First-principles data

1. CuInP2S6-type monolayer of CuAlP2S6, in a form with no polar shift, on its own relaxed lattice: LDA (remark: not checked against measurements) energy relative to the polar form 92.81 meV per 10-atom cell
2. bixbyite In2O3 (space group Ia-3), Au on In's site, on the In site with 6 O neighbours at a mean 2.19 Å, net spin 1 μB at charge +1 and 0 μB at charge 0, in a metastable form at charge +1: DD-r²SCAN + one-dimensional multiphonon theory with HSE06 coupling (remark: one charge is never the lowest (negative U); the host also self-traps holes; depends on where the coupling is taken; such values missed their lab check badly, and real capture can be far faster) direct multiphonon capture cross-section at 300 K (hole capture at charge 0) 3.1e-17 cm²
3. C (space group Fd-3m), S on C's site next to Si on C's site, charge -1, spin 1/2, about Cs symmetry, nucleus: C with 4 C at 1.53 to 1.55 Å, 2.36 Å from the atom with the most spin, mean of 2 alike: r²SCAN on HSE06 geometries (remark: in a test radical the isotropic part was over 25% off the all-electron value) isotropic ¹³C hyperfine coupling a 27.1 MHz, axial ¹³C hyperfine coupling b (A∥ = a + 2b) 1.20 MHz
4. *SiH(CH3)3 → *Si(CH3)3 + *H on Mo(110) predosed with silicon to 10.7 atoms nm⁻², 1.12 nm² cell: RPBE//rev-vdW-DF2 (remark: the reactant is unbound in this method, so this means little) activation barrier from the adsorbed reactant 0.29 eV
5. rutile SnO2 (space group P42/mnm), Mn on Sn's site, charge -1, spin 2, about C2h symmetry, nucleus: Sn with 6 O at 2.06 to 2.10 Å, 3.66 Å from the atom with the most spin, mean of 2 alike: HSE06 net spin on the atom (in its Voronoi cell) 0.002 electrons, net s spin on the atom (in its PAW sphere) 0.002 electrons, net p spin on the atom (in its PAW sphere) 0.001 electrons
6. surface Al(CH3)3 splitting into Al(CH3)2 and CH3, all adsorbed, on Al/Co-terminated CoAl(110) precovered with 6.6 Cl per nm², 0.91 nm² cell: rev-vdW-DF2 (remark: this method missed its lab check on clean surfaces' barriers; the saddle has no imaginary mode on a rigid slab; the layer rearranges into a higher form than its reference, and a lower one may exist; any barrier to entering the layer is left out; DFT didn't follow the whole path) energy of the transition state relative to the gas-phase reactant -0.22 eV
7. non-crystalline As2Se3, reaction As-Se + HF → As-F + H-Se of one molecule with one As-Se bond, at one 2.41 Å bond picked as typical, with the attacked As bonded to 3 Se, and the leaving Se to 2 As at an angle of 94° to the bond: r²SCAN+rVV10 (remark: barely checked against measurements; a learned potential made the glass; probably about 0.2 eV too low, to judge by coupled cluster on molecules; the highest of 2 saddles) transition-state energy (relative to the free gas and the empty glass) 0.94 eV, activation barrier (from the molecule's lowest state beside the bond) 1.39 eV
8. bilayer of SnSSe (S-Sn-Se from the bottom) in AbC CbA stacking, sites lettered from the bottom, anions in capitals: optB86b-vdW (remark: not checked against measurements) electrostatic potential step (vacuum above minus below) 673.6 mV
9. bare (-111) surface of monoclinic HfO2, C atom (bonded to 3 H and N; C-N 1.45 Å; one of 7 alike) of intact adsorbed Hf(NMe2)4, coverage 0.76 per nm²: PBEsol ΔSCF on r²SCAN+rVV10 geometries (remark: not checked against measurements) core-level C 1s binding-energy shift (relative to C bonded to 3 H and N in gaseous Hf(NMe2)4, a mean over 8 such atoms) -0.42 eV
10. SnF4(001) slab, reaction Sn(NH2)2* + 2 F* → Sn vacancy + SnF2(NH2)2(g) at a top Sn atom (originally bonded to 6 F), 1.65 nm² cell: HSE06-D3(BJ)//r²SCAN+rVV10 (remark: not checked against measurements) desorption energy of the etch product 4.78 eV
11. amorphous gallium-zinc oxide (1:5 Ga:Zn), O atom (bonded to 4 Zn; 2.96 Å from the defect) at an O vacancy holding one H (charge +1; as H on metal; the missing O was bonded to 1 Ga and 2 Zn; nearest metals Zn at 1.7 Å, Zn at 1.9 Å, Ga at 2.4 Å, Zn at 2.8 Å and Zn at 2.8 Å): LAK on r²SCAN geometries (remark: such values missed their lab check; a learned potential made the glass) quadrupole coupling C_Q of ¹⁷O 2.28 MHz
12. pristine tantalum (110) substrate, C atom (in C4F2; bonded to 2 C, and to 3 Ta of the surface) of reacted hexafluorobutadiene (split into 4 × F (on Ta) and C4F2 (on Ta)), coverage 0.81 per nm²: PBEsol ΔSCF on r²SCAN+rVV10 geometries (remark: not checked against measurements; other products may be lower) core-level C 1s binding-energy shift (relative to C bonded to 2 C and F in gaseous C4F6, after adding the adsorbate-free surface's work function) -5.23 eV
13. Ir (space group #225), As randomly substituted for Ir, 2.9 per 100 lattice sites, atoms at rest, averaged over directions: PBEsol + Kubo-Greenwood (remark: spin-orbit coupling, which is left out, would probably raise it) residual resistivity 14.5 μΩ cm, residual resistivity per defect concentration 5.0 μΩ cm per % of sites
14. the reactant complex of the gas-phase ligand exchange SiBr2(CH3)2 + Al(CH3)3 → SiBr(CH3)3 + Al(CH3)2Br, singlet: ωB97X-D3(BJ) entropy at 298 K and 1 bar relative to the separated reactants -161.2 J/(mol K), total Hirshfeld charge on the first reactant's atoms 0.23 e
15. the gas-phase protolysis SiH2IOH + H2O → SiH2(OH)2 + HI: transition-state theory with Eckart tunneling on ωB97M-V//ωB97X-D3(BJ) (remark: this method missed its lab check on rates) log10 of the rate constant in cm³ molecule⁻¹ s⁻¹ (100 °C, high-pressure limit) -20.5, log10 of the rate constant in cm³ molecule⁻¹ s⁻¹ (200 °C, high-pressure limit) -19.1, log10 of the rate constant in cm³ molecule⁻¹ s⁻¹ (300 °C, high-pressure limit) -18.1, log10 of the rate constant in cm³ molecule⁻¹ s⁻¹ (400 °C, high-pressure limit) -17.4
16. gaseous PtCl2(PMe3), name: dichloro(trimethylphosphine)platinum: ωB97M-V//ωB97X-D3(BJ) change in the cation's energy on relaxing from the neutral's geometry -0.24 eV, change in the anion's energy on relaxing from the neutral's geometry -0.49 eV
17. HfZrO4 (space group #7), Si_Hf-N_O complex, polar orthorhombic phase, Hf and Zr in alternate (001) planes, charge +2, spin 1/2, on the O site with 2 Hf and 2 Zr at a mean 2.19 Å, about C1 symmetry, nucleus: Si with 3 O at 1.64 to 1.66 Å and 1 N at 1.81 Å, part of the defect, 1.81 Å from the atom with the most spin: PBEsol on HSE06 geometries net spin on the atom (in its Voronoi cell) 0.001 electrons
18. GaAlAs2 (P-4m2) with Si on 6.25% of the Ga sites (6.8×10²⁰ cm⁻³), ordered alloy, periodic array of neutral dopants, at the undoped r2SCAN lattice, no spin-orbit coupling: HSE06 on r²SCAN geometries (remark: not checked against measurements) shift on doping of the lowest level into which the conduction band edge splits -0.283 eV, spectral weight of the lowest level into which the conduction band edge splits 33 %, shift on doping of the second-lowest level into which the conduction band edge splits -0.078 eV, spectral weight of the second-lowest level into which the conduction band edge splits 46 %, shift on doping of the third-lowest level into which the conduction band edge splits 0.003 eV, spectral weight of the third-lowest level into which the conduction band edge splits 14 %
19. adsorbed SiHCl2 on Si-terminated NbSi2(10-12) carrying 9.1 pre-adsorbed Cl per nm², 1.53 nm² cell: optB88-vdW//rev-vdW-DF2 (remark: the same calculation in rev-vdW-DF2 missed its lab check on clean surfaces; the surface itself rearranges; the layer rearranges into a higher form than its reference, and a lower one may exist; the layer has a lower arrangement that the search missed; the search may have missed a lower arrangement of the layer; may include a further rebuilding of the surface) formation energy (against HCl(g), SiH4(g) and H2(g)) -1.86 eV
20. Ni(PF3)4* on Ni/Si-terminated NiSi(111) precovered with 7.8 Ni*/nm², 1.54 nm² cell: rev-vdW-DF2 (remark: an adsorbed state may be short-lived) net Bader charge on the adsorbate -0.43 e, work function change on adsorption 0.34 eV, highest harmonic wavenumber of the adsorbate 858 cm-1
21. the reaction Me-amd* + NH3* → HMe-amd* + NH2* on Co(0001), HMe-amd: N,N'-dimethylacetamidine, Me-amd: N,N'-dimethylacetamidinate: r²SCAN+rVV10//rev-vdW-DF2 (remark: not checked against measurements) reaction energy (each species adsorbed separately) 0.31 eV
22. amorphous In-Ga-Zn oxide (In:Ga:Zn = 2:1:3), O atom (bonded to 3 Zn at 1.89 to 1.91 Å), defect-free, quenched sample 7: HSE06 on r²SCAN geometries (remark: such values missed their lab check; a learned potential made the glass) quadrupole coupling C_Q of ¹⁷O 4.60 MHz
23. AlN, Mg_Al-Hf_Al complex, charge -1, spin 1/2, about Cs symmetry, nucleus: Mg with 4 N at 2.01 to 2.07 Å, part of the defect, 3.11 Å from the atom with the most spin: HSE06 (remark: the isotropic part lacks core polarization) isotropic ²⁵Mg hyperfine coupling a 0.01 MHz, axial ²⁵Mg hyperfine coupling b (A∥ = a + 2b) -0.05 MHz
24. free monolayer of h-BN, one impact of a neutral 35 eV Ar atom, incident along the normal, on a line that passes 0.71 Å from B at the top and 0.73 Å from N at the top, slab at 0 K, depths below the host's highest atom, negative above it: r²SCAN molecular dynamics (remark: one trajectory, not a mean) distance from the projectile to its nearest atom (at 64.5 fs) 2.85 Å, distance from the projectile to its nearest atom (at 105 fs) 2.99 Å, distance from the projectile to its nearest atom (at 141.1 fs) 3.29 Å, distance from the projectile to its nearest atom (at 176 fs) 3.31 Å, distance from the projectile to its nearest atom (at 208 fs) 3.75 Å